First-principles data

rearranged F-containing amorphous SiO2 after replacement of 2.1 O/nm² with 2 F each, 1.45 nm^2 surface supercell by r²SCAN+rVV10 (remark: from a provisional projection; one patch of a glass that a learned potential made) => mean ICOHP per F-Si bond, added F with 1 Si neighbors -9.11 eV, average covalent bond order ICOBI between F and Si for newly added F bonded to 1 Si 0.68